Simulation summary

At the DFT (PBE) level, RbTeF$_7$ (R3m, No. 160) shows a magnetic moment of 0.00 μB per atom.

According to r2SCAN meta-GGA, GdYZr3N5 (R3m) (remark: the magnetic order is undecided) has a magnetic moment of 0.70 μB per atom.

At the DFT (PBE) level, Bi$_2$U$_3$N$_2$ (I4/mmm, No. 139) shows a magnetic moment of 0.86 μB per atom.

At the r2SCAN meta-GGA level, CuIr$_3$Re$_2$ (Amm2, No. 38) shows a magnetic moment of 0.00 μB per atom.

According to DFT (PBE), AuCu3-type ScIn3 (Pm-3m) has a magnetic moment of 0.00 μB per atom.

At the r2SCAN meta-GGA level, NaScTeSe (P3m1) shows a magnetic moment of 0.00 μB per atom.

According to r2SCAN meta-GGA, PdF$_2$ (P$\bar{1}$, No. 2) has a magnetic moment of 0.00 μB per atom.

According to r2SCAN meta-GGA, Mo$_2$Zr$_3$Si$_3$ (P6$_3$/mcm, No. 193) has a magnetic moment of 0.00 μB per atom.

At the vdW-DF-cx level, PbSn2Br2F4 (Fmm2) shows a magnetic moment of 0.00 μB per atom.

According to r2SCAN+rVV10, PdK$_2$F$_4$ (P4/mmm, No. 123) has a magnetic moment of 0.00 μB per atom.

At the r2SCAN+rVV10 level, Sr3Al2As3P (C2) shows a magnetic moment of 0.00 μB per atom.

At the r2SCAN meta-GGA level, ordered Na$_{0.5}$Li$_{0.5}$BaF$_3$ (Cmc2$_1$, No. 36) shows a magnetic moment of 0.00 μB per atom.

According to r2SCAN meta-GGA, MnYSi (P4/nmm, No. 129) has a magnetic moment of 0.00 μB per atom.

According to r2SCAN+rVV10, SrPbO2 (Cc) has a magnetic moment of 0.00 μB per atom.

At the r2SCAN+U level, NiKO$_2$ (Ima2, No. 46) shows a magnetic moment of 0.00 μB per atom.

According to r2SCAN meta-GGA, NbTiEuO$_6$ (P2$_1$2$_1$2$_1$, No. 19) (remark: the magnetic order is undecided) has a magnetic moment of 0.67 μB per atom.